## Ti3MoPd2 (Cmmm)
DFT-r2SCAN results
remark: metallic, and in good metals electrons carry most of the heat
K/G: 2.83
compressional wave velocity: 5.66 km s⁻¹
shear sound velocity: 2.77 km s⁻¹
mean sound speed: 3.11 km s⁻¹
ΘD: 372 K
lower limit of lattice thermal conductivity: 1.0 W/m-K

## ZnFeSnF6 (C2)
r2SCAN+U results
K/G: 3.03
compressional wave velocity: 4.31 km s⁻¹
shear sound velocity: 2.07 km s⁻¹
mean sound speed: 2.32 km s⁻¹
ΘD: 284 K
lower limit of lattice thermal conductivity: 0.79 W/m-K

## Ba2Fe6O11 (Pnnm)
r2SCAN+U results
K/G: 2.52
compressional wave velocity: 5.58 km s⁻¹
shear sound velocity: 2.84 km s⁻¹
mean sound speed: 3.18 km s⁻¹
ΘD: 392 K
lower limit of lattice thermal conductivity: 1.1 W/m-K

## Zn3Al2Te6 (R3)
r2SCAN+rVV10 results
K/G: 1.79
compressional wave velocity: 3.63 km s⁻¹
shear sound velocity: 2.06 km s⁻¹
mean sound speed: 2.29 km s⁻¹
ΘD: 220 K
lower limit of lattice thermal conductivity: 0.45 W/m-K

## Nb2RuSi2 (P4/mbm)
DFT-r2SCAN results
remark: metallic, and in good metals electrons carry most of the heat
K/G: 1.69
compressional wave velocity: 7.20 km s⁻¹
shear sound velocity: 4.14 km s⁻¹
mean sound speed: 4.59 km s⁻¹
ΘD: 553 K
lower limit of lattice thermal conductivity: 1.4 W/m-K

## Cr(BF4)F (C2/c)
r2SCAN+U results
K/G: 1.98
compressional wave velocity: 2.82 km s⁻¹
shear sound velocity: 1.55 km s⁻¹
mean sound speed: 1.73 km s⁻¹
ΘD: 215 K
lower limit of lattice thermal conductivity: 0.57 W/m-K

## Pd4Cu4Au (I4/mmm)
DFT-r2SCAN results
remark: metallic, and in good metals electrons carry most of the heat
K/G: 3.36
compressional wave velocity: 4.51 km s⁻¹
shear sound velocity: 2.08 km s⁻¹
mean sound speed: 2.35 km s⁻¹
ΘD: 291 K
lower limit of lattice thermal conductivity: 0.84 W/m-K

## La2RhCuZn4 (Amm2)
DFT-r2SCAN results
remark: metallic, and in good metals electrons carry most of the heat
K/G: 2.99
compressional wave velocity: 3.78 km s⁻¹
shear sound velocity: 1.82 km s⁻¹
mean sound speed: 2.04 km s⁻¹
ΘD: 227 K
lower limit of lattice thermal conductivity: 0.57 W/m-K

## V8Mn (I4/mmm)
DFT-r2SCAN results
remark: metallic, and in good metals electrons carry most of the heat
K/G: 5.04
compressional wave velocity: 5.22 km s⁻¹
shear sound velocity: 2.07 km s⁻¹
mean sound speed: 2.35 km s⁻¹
ΘD: 298 K
lower limit of lattice thermal conductivity: 0.95 W/m-K

## SrLa2Ag2Al7 (R-3m)
DFT-r2SCAN results
remark: metallic, and in good metals electrons carry most of the heat
K/G: 1.49
compressional wave velocity: 5.24 km s⁻¹
shear sound velocity: 3.12 km s⁻¹
mean sound speed: 3.45 km s⁻¹
ΘD: 370 K
lower limit of lattice thermal conductivity: 0.83 W/m-K

## TiPd6Zn5 (P2/m)
DFT-r2SCAN results
remark: metallic, and in good metals electrons carry most of the heat
K/G: 2.78
compressional wave velocity: 4.94 km s⁻¹
shear sound velocity: 2.43 km s⁻¹
mean sound speed: 2.73 km s⁻¹
ΘD: 336 K
lower limit of lattice thermal conductivity: 0.93 W/m-K

## Ba4SrHf5O15 (R-3m)
DFT-r2SCAN results
K/G: 1.59
compressional wave velocity: 6.24 km s⁻¹
shear sound velocity: 3.65 km s⁻¹
mean sound speed: 4.05 km s⁻¹
ΘD: 495 K
lower limit of lattice thermal conductivity: 1.3 W/m-K

## Y4GaSnN (Cmcm)
DFT-r2SCAN results
remark: metallic, and in good metals electrons carry most of the heat
K/G: 1.55
compressional wave velocity: 5.17 km s⁻¹
shear sound velocity: 3.04 km s⁻¹
mean sound speed: 3.37 km s⁻¹
ΘD: 346 K
lower limit of lattice thermal conductivity: 0.75 W/m-K

## K4EuP2S8 (Ibam)
r2SCAN+rVV10 results
K/G: 1.63
compressional wave velocity: 4.15 km s⁻¹
shear sound velocity: 2.41 km s⁻¹
mean sound speed: 2.68 km s⁻¹
ΘD: 271 K
lower limit of lattice thermal conductivity: 0.58 W/m-K

## MgAl2Se4 (R-3m)
r2SCAN+rVV10 results
K/G: 1.83
compressional wave velocity: 4.04 km s⁻¹
shear sound velocity: 2.27 km s⁻¹
mean sound speed: 2.53 km s⁻¹
ΘD: 261 K
lower limit of lattice thermal conductivity: 0.57 W/m-K

## Sr4GaGe3 (Pmm2)
DFT-r2SCAN results
remark: metallic, and in good metals electrons carry most of the heat
K/G: 1.32
compressional wave velocity: 4.25 km s⁻¹
shear sound velocity: 2.61 km s⁻¹
mean sound speed: 2.88 km s⁻¹
ΘD: 278 K
lower limit of lattice thermal conductivity: 0.55 W/m-K

## AgBiZnF6 (P-31c)
DFT-r2SCAN results
K/G: 4.19
compressional wave velocity: 3.21 km s⁻¹
shear sound velocity: 1.37 km s⁻¹
mean sound speed: 1.54 km s⁻¹
ΘD: 185 K
lower limit of lattice thermal conductivity: 0.54 W/m-K

## (H3O)2KAlF6 (Pa-3)
DFT-r2SCAN results
K/G: 2.11
compressional wave velocity: 5.02 km s⁻¹
shear sound velocity: 2.70 km s⁻¹
mean sound speed: 3.02 km s⁻¹
ΘD: 418 K
lower limit of lattice thermal conductivity: 1.3 W/m-K

## MnV3O8 (Cm)
r2SCAN+U results
K/G: 2.37
compressional wave velocity: 7.51 km s⁻¹
shear sound velocity: 3.90 km s⁻¹
mean sound speed: 4.37 km s⁻¹
ΘD: 575 K
lower limit of lattice thermal conductivity: 1.7 W/m-K

## Y8SbP3Te4 (R-3m)
r2SCAN+rVV10 results
remark: metallic, and in good metals electrons carry most of the heat
K/G: 1.57
compressional wave velocity: 4.96 km s⁻¹
shear sound velocity: 2.91 km s⁻¹
mean sound speed: 3.23 km s⁻¹
ΘD: 322 K
lower limit of lattice thermal conductivity: 0.67 W/m-K

## CuFeCr2O7 (P1)
r2SCAN+U results
K/G: 2.02
compressional wave velocity: 6.13 km s⁻¹
shear sound velocity: 3.35 km s⁻¹
mean sound speed: 3.73 km s⁻¹
ΘD: 490 K
lower limit of lattice thermal conductivity: 1.4 W/m-K

## LaGe3 (R-3m)
DFT-r2SCAN results
remark: metallic, and in good metals electrons carry most of the heat
K/G: 2.08
compressional wave velocity: 4.14 km s⁻¹
shear sound velocity: 2.24 km s⁻¹
mean sound speed: 2.50 km s⁻¹
ΘD: 266 K
lower limit of lattice thermal conductivity: 0.61 W/m-K

## YZr2NiCu2Al3 (Amm2)
DFT-r2SCAN results
remark: metallic, and in good metals electrons carry most of the heat
K/G: 1.96
compressional wave velocity: 5.85 km s⁻¹
shear sound velocity: 3.23 km s⁻¹
mean sound speed: 3.60 km s⁻¹
ΘD: 416 K
lower limit of lattice thermal conductivity: 1.0 W/m-K

## Ba2PdZn (R3m)
r2SCAN+rVV10 results
remark: metallic, and in good metals electrons carry most of the heat
K/G: 2.81
compressional wave velocity: 2.40 km s⁻¹
shear sound velocity: 1.18 km s⁻¹
mean sound speed: 1.33 km s⁻¹
ΘD: 118 K
lower limit of lattice thermal conductivity: 0.24 W/m-K